PBE0-D3(BJ)//ωB97X-D3(BJ) gives the gas-phase silylation Sc(Me-amd)3 + SiH4 → Sc(Me-amd)2(SiH3) + HMe-amd (HMe-amd: N,N'-dimethylacetamidine, Me-amd: N,N'-dimethylacetamidinate) (remark: not checked against measurements) a reaction enthalpy at 298 K of 157.5 kJ/mol.
ωB97M-V//ωB97X-D3(BJ) gives the silyl-transfer reaction RuOF4 + SiHCl3 → RuO(SiCl3)F3 + HF in the gas phase (remark: not checked against measurements; a species has a lower, rearranged form) a reaction enthalpy at 298 K of -96.9 kJ/mol, a Gibbs energy of reaction at 100 °C and 1 bar of -92.7 kJ/mol, a Gibbs energy of reaction at 200 °C and 1 bar of -90.9 kJ/mol, a Gibbs energy of reaction at 300 °C and 1 bar of -89.1 kJ/mol and a Gibbs energy of reaction at 400 °C and 1 bar of -87.3 kJ/mol.
ωB97M-V//ωB97X-D3(BJ) predicts that the gas-phase proton-transfer reaction MoCl2F2 + HF → MoClF3 + HCl (remark: this method missed its lab check on transition metals' reaction enthalpies) has a reaction enthalpy at 298 K of 8.3 kJ/mol, a Gibbs energy of reaction at 100 °C and 1 bar of 7.9 kJ/mol, a Gibbs energy of reaction at 200 °C and 1 bar of 7.7 kJ/mol, a Gibbs energy of reaction at 300 °C and 1 bar of 7.5 kJ/mol and a Gibbs energy of reaction at 400 °C and 1 bar of 7.3 kJ/mol.
PBE0-D3(BJ)//ωB97X-D3(BJ) predicts that the gas-phase oxidative-addition pathway from IrH(PF3)3 + N2H4 to IrH(NH2)2(PF3)3 (remark: the same calculation in ωB97M-V missed its lab check on transition metals' reaction enthalpies; a species has a lower, rearranged form; strong spin-orbit coupling is left out; a species is a high-lying triplet, not what would really form) has a reaction enthalpy at 298 K of 100.7 kJ/mol.